Computed values

[HSE06-D3//r2SCAN+rVV10] RuCpEt(CO)2 adsorbed on amorphous Si3N4 with 4.3 NH2 and 4.3 NH per nm², coverage 0.86 per nm², reacted: 1 of its C on 1 N, 1 of its O on 1 Si, inserted into a surface bond, and in the surface 1 Si-N bond opened (remark: not checked against measurements; one small patch, and a learned potential made the glass; the surface is metastable, as it has a lower form; other products may be lower): reactive adsorption energy from the gas (negative if exothermic) = -1.13 eV
[r2SCAN+rVV10] monoclinic (P21/c) ZrO2 with Gd on 6.25% of the cation sites and compensating vacancies on 1.56% of the O sites, stress-free, one quasi-random Zr30Gd2O63 cell: mean static permittivity (at fixed strain) = 19.5, lowest principal static permittivity (at fixed strain) = 16.4, middle principal static permittivity (at fixed strain) = 20.2, highest principal static permittivity (at fixed strain) = 21.8
[r2SCAN on r2SCAN+rVV10 geometries] hydroxylated α-Al2O3(0001), with 15.3 bridging OH per nm², surface O atom (bonded to H and 2 Al, and to Hf of the adsorbate; donating an H bond to N; level with the adsorbate-free surface's top heavy atom) beside the adsorbed product of the step O-H* + O-Hf(NEtMe)3* → (O)2Hf(NEtMe)2* + HNEtMe (earlier: Hf(NEtMe)4 binds at O-H and loses NEtMe as HNEtMe), coverage 0.73 per nm² (remark: the product may have lower forms): Bader charge of O (ground state) = -1.49 e, Bader charge of O (with the core hole, counting its charge) = -0.93 e
[ωB97M-V//ωB97X-D3(BJ)] gaseous W(vinyl)F4, name: tetrafluoro(vinyl)tungsten (remark: not checked against measurements): adiabatic ionization energy = 8.39 eV
[RPBE] Σ9 (114)[1-10] symmetric tilt bicrystal of bcc W with interstitial B at the grain boundary, one B atom per 0.21 nm² of boundary, pulled along its normal at 0 K with the lateral lattice held, 34-site bicrystal 4.5 Å across at its narrowest with boundaries 13 Å apart (remark: not checked against measurements): change in the ideal tensile strength from the clean boundary's = 36.6 %
[HSE] oxygen vacancy in Pt(111)/amorphous HfO2/Pt(111) capacitor stack, 3.5 Å from the electrode's outer plane at interface 1, in the amorphous HfO2, at a site bonded to 3 Hf, 9.9×10¹³ per cm² (remark: one site in one model; includes another atom's leaving its site; run without spin; only its sign was checked against measurements): shift of the electron barrier (positive if the effective work function rises) = -0.47 eV
[r2SCAN-D4//ωB97X-D3(BJ)] the gas-phase dissociative electron attachment e⁻ + MgH(NMe2) → MgH⁻ + NMe2 (remark: not checked against measurements): thermochemical threshold energy at 0 K = 1.91 eV
[GGA-PBEsol] WC-type WC (11-24) twin boundary (remark: not checked against measurements; a lower structure may exist): grain boundary energy = 3.636 J/m²
[harmonic transition-state theory on optB88-vdW//rev-vdW-DF2] BF(a) → B(a) + F(a) dissociation step on the Rh(211) facet (remark: the same calculation in rev-vdW-DF2 missed its lab check on barriers): log10 of the forward rate constant in s⁻¹ (200 °C) = -4.4, log10 of the forward rate constant in s⁻¹ (300 °C) = -1.4, log10 of the forward rate constant in s⁻¹ (400 °C) = 0.7, log10 of the backward rate constant in s⁻¹ (300 °C, per site at unit coverages) = 6.0
[r2SCAN+rVV10] amorphous InGaZnO4 with 6.9 OH per nm², surface O atom (bonded to Zn and Ga, and to O of the adsorbate; 0.5 Å below the adsorbate-free surface's top heavy atom) beside adsorbed atomic O, coverage 0.86 per nm² (remark: one small patch, and a learned potential made the glass; the surface is metastable, as it has a lower form; a bond of the surface opens): bond length O-Zn = 1.91 Å, bond length O-Ga = 1.97 Å, bond length O-O (to the adsorbate) = 1.49 Å
[PBEsol ΔSCF on r2SCAN+rVV10 geometries] CH3-terminated amorphous SiO2 (4.1 Si-CH3 nm⁻²), surface C atom (bonded to 3 H, and to C of the adsorbate; 0.7 Å above the adsorbate-free surface's top heavy atom) beside reacted acetylacetone (enol) (turned into C6H11O2 (with CH3 from the slab, on Si)), coverage 0.69 per nm² (remark: its lab check passed, but had no case like this; one small patch, and a learned potential made the glass; other products may be lower): core-level C 1s binding energy (from the vacuum level of the adsorbate-free surface, calibrated to one measured line) = 289.61 eV
[transition-state theory on PBEsol with r2SCAN+rVV10's prefactor] single Ru adatom on monolayer MoS2 under 1.5% of biaxial tension (remark: the same calculation in r2SCAN+rVV10 missed its lab check on barriers): rate per path of hopping in the easiest direction (25 °C) = 0.00022 s⁻¹, rate per path of hopping in the easiest direction (100 °C) = 0.43 s⁻¹, rate per path of hopping in the easiest direction (250 °C) = 2500 s⁻¹, rate per path of hopping in the easiest direction (400 °C) = 300000 s⁻¹
[ωB97X-D3(BJ)] gas-phase ligand exchange Rh(C2H4)2(acac) + BH3 → RhH(C2H4)2 + BH2OC(CH3)(CHC(CH3)(O)), acac: acetylacetonate: Rh-O distance (reacting bond in the first reactant) = 2.05 Å, Rh-O Mayer bond order (reacting bond in the first reactant) = 0.72, Hirshfeld charge on the Rh in the first reactant = 0.36 e, B-H distance (reacting bond in the second reactant) = 1.20 Å, B-H Mayer bond order (reacting bond in the second reactant) = 0.98, Hirshfeld charge on the B in the second reactant = 0.18 e
[ωB97X-D3(BJ)] gaseous In(allyl)⁻, doublet, anion of: (allyl)indium: Hirshfeld charge on the In atom = -0.39 e, Hirshfeld charge on the allyl ligand = -0.61 e, Hirshfeld spin population on the In atom = 0.88, Hirshfeld spin population on the allyl ligand = 0.12
[r²SCAN] amorphous In-Ga-Zn oxide (In:Ga:Zn = 5:1:6), Zn atom (neighbours O at 1.95, 1.96 and 2.06 Å; H at 1.69 Å; nearest metal Zn at 2.74 Å; 1.69 Å from the defect) at an O vacancy holding one H (charge +1; as H on metal; the missing O was bonded to 2 In and 2 Zn; nearest metals Zn at 2.2 Å, In at 2.2 Å, Zn at 2.6 Å, Zn at 2.6 Å and In at 2.7 Å) (remark: such values missed their lab check; a learned potential made the glass; the sign means little, as η is near 1): quadrupole coupling C_Q of ⁶⁷Zn = 12.5 MHz, field-gradient asymmetry η = 0.90
[r2SCAN + defect scattering theory] Al3Zr (zirconium trialuminide) (I4/mmm, tetragonal), ruthenium atom occupying an aluminum lattice site, the 4c Al site, D023 structure (remark: not checked against measurements): residual resistivity in the dilute limit (averaged over directions) = 49.2 μΩ cm per at.%, residual resistivity in the dilute limit (along a) = 33.8 μΩ cm per at.%, residual resistivity in the dilute limit (along c) = 80.1 μΩ cm per at.%
[B2GP-PLYP-D3(BJ)//ωB97X-D3(BJ)] gas-phase dissociation CoCp(CO) → CoCp + CO (remark: not checked against measurements): bond dissociation energy at 0 K = 2.09 eV
[HSE06 on r2SCAN geometries] amorphous phase of In-Ga-Zn-O with 4:2:3 cation stoichiometry, O atom (bonded to 1 In and 2 Ga; 3.72 Å from the defect) at interstitial H (charge -1; as H on metal; nearest metals In at 1.9 Å, In at 2.1 Å, In at 3.0 Å, Zn at 3.3 Å and Ga at 3.6 Å) (remark: such values missed their lab check; a learned potential made the glass; usually not the lowest form at this charge): quadrupole coupling C_Q of ¹⁷O = 5.23 MHz
[ωB97M-V//ωB97X-D3(BJ)] gaseous NbOCl2, name: dichlorooxoniobium (remark: a ground state's spin is unsure): Nb 4d share of the extra electron's orbital in the relaxed anion = 82 %, Cl 3p share of the extra electron's orbital in the relaxed anion = 14 %, share of the extra electron's orbital in the relaxed anion that lies outside the free atoms' occupied shells = 4 %, root-mean-square radius of the extra electron's orbital in the relaxed anion = 1.5 Å
[transition-state theory on r2SCAN+rVV10] clean TiN(100), reaction Si(nPr)(OMe)3 → Si(nPr)(OMe)2* + OMe* (Si(nPr)(OMe)3 = trimethoxy(propyl)silane), 1.16 nm² cell, gas at 10 Pa (remark: this method missed its lab check on sticking probabilities; crowded by its periodic images): Arrhenius activation energy of the reaction from the adsorbed state (250 °C) = 0.93 eV, log10 of the prefactor of the reaction from the adsorbed state in s⁻¹ (250 °C) = 13.8, log10 of the rate constant of the reaction from the adsorbed state in s⁻¹ (250 °C) = 4.8, log10 of the reverse rate constant in s⁻¹ (250 °C) = 6.0, log10 of the forward rate per site in s⁻¹, ignoring the reverse reaction (250 °C) = 4.1
[PBE0-D3(BJ)//ωB97X-D3(BJ)] gas-phase dissociative electron attachment e⁻ + Mo(CO)3(CNMe) → Mo(CO)3 + CNMe⁻ (as loosely held pieces), CNMe: methyl isocyanide (remark: not checked against measurements): thermochemical threshold energy at 0 K = 2.18 eV
[RPBE ΔSCF on r2SCAN+rVV10 geometries] uncovered (111) face of iridium, I atom (bonded to Hf, and to Ir of the surface; one of 3 alike) of intact adsorbed HfI4, coverage 0.98 per nm² (remark: its lab check passed, but had no case like this; partly dissociated, with a bond stretched by over 18%; at best metastable, as a reacted form is lower): core-level I 3d5/2 binding energy (from the Fermi level, calibrated to one measured line) = 619.62 eV
[r²SCAN] Si dangling bond back-bonded to three Si atoms near the HfO2/Si(001) interface, 0.7 Å into the Si from interface 2, the lower (001) face of Si against HfO2 (remark: one site in one model; shallow levels aren't counted): stable charge across the gap of Si = -1 e
[RPBE] a 6-atom Cu cluster on bare TiC(100), unreacted with the surface (remark: the same calculation in r2SCAN+rVV10 missed its lab check): energy of the heaped or upright form less the flat-lying form = 0.00 eV
[HISS] Si vacancy with added 4 H near the interface of nitrided SiO2 on 4H-SiC(11-20), 2.2 Å into the 4H-SiC from interface 1 (remark: one site in one model; the defect moves or rebonds away from this site; includes a wider rearrangement of the stack; not checked against measurements): binding energy (positive if bound) relative to 4 free H atoms (charge +1 before and after) = 14.14 eV, binding energy (positive if bound) relative to 4 free H atoms (charge 0 before and after) = 16.35 eV, binding energy (positive if bound) relative to 4 free H atoms (Fermi level at mid-gap of 4H-SiC) = 16.28 eV
[RPBE + harmonic transition-state theory on rescaled r2SCAN geometries and vibrations] TaN (tantalum nitride) (P-62m, hexagonal), oxygen interstitial migration, on the way O takes a site of N and pushes that atom out, in the slowest direction, within the (001) plane (remark: not checked against measurements; a lower path may have been missed): log10 of the diffusivity in m²/s (100 °C) = -65.4, log10 of the diffusivity in m²/s (400 °C) = -38.8, log10 of the diffusivity in m²/s (800 °C) = -26.4, activation energy of diffusion (Arrhenius slope at 400 °C) = 4.43 eV, log10 of the diffusion prefactor D0 in m²/s (400 °C) = -5.6
[HSE] 3C-silicon carbide, silicon vacancy complexed with an oxygen atom occupying a carbon lattice site, 3C polytype, charge +1, spin 3/2, about C3v symmetry, nucleus: C with 4 Si at 1.88 to 1.89 Å, 2.92 Å from the atom with the most spin, mean of 6 alike (remark: a state with opposed spins is lower; not HSE06's ground state): isotropic ¹³C hyperfine coupling a = 5.96 MHz, axial ¹³C hyperfine coupling b (A∥ = a + 2b) = 1.57 MHz, net spin on the atom (in its Voronoi cell) = 0.042 electrons, net s spin on the atom (in its PAW sphere) = 0.003 electrons, net p spin on the atom (in its PAW sphere) = 0.023 electrons
[PBEsol on r2SCAN geometries] Mo (molybdenum) (Im-3m, cubic), substitutional rhodium impurity (remark: not checked against measurements): solution energy (against bulk Rh) = 0.52 eV
[B2GP-PLYP-D3(BJ)//ωB97X-D3(BJ)] gas-phase dissociative electron attachment e⁻ + TiCp2Me2 → TiCpMe2 + Cp⁻ (remark: not checked against measurements): thermochemical threshold energy at 0 K = 1.77 eV
[CCSD(T)//PBE0-D3(BJ)] gas-phase reaction TiCp(NMe2)3 + NH3 → Ti(NH2)(NMe2)3 + CpH (remark: not checked against measurements): reaction enthalpy at 298 K = 75.4 kJ/mol
[RPBE on r2SCAN geometries] GSF structure at u = ½ of 1/3[1-100] on the (0001) plane of hcp Ru0.917W0.083 (random alloy), without segregation (remark: not checked against measurements): generalized stacking fault energy = 829 mJ/m²
[harmonic transition-state theory on r2SCAN+rVV10//rev-vdW-DF2] reaction Cu(hfac)(cod)* → Cu(CF3C(O)CC(CF3)O)(cod)* + H* on Cu(111), cod: 1,5-cyclooctadiene, hfac: hexafluoroacetylacetonate (remark: the same calculation in rev-vdW-DF2 missed its lab check on barriers; only an estimate, as no saddle converged): log10 of the forward rate constant in s⁻¹ (200 °C) = 5.8, log10 of the forward rate constant in s⁻¹ (300 °C) = 7.0, log10 of the forward rate constant in s⁻¹ (400 °C) = 8.0, log10 of the backward rate constant in s⁻¹ (300 °C, per site at unit coverages) = 5.9, log10 of the reaction probability per collision from the gas (300 °C) = 0.0